DFT results

We ran r2SCAN+rVV10 on GeSe (Imm2) and found that its nearest neighbours (Ge–Se) is 2.53 Å.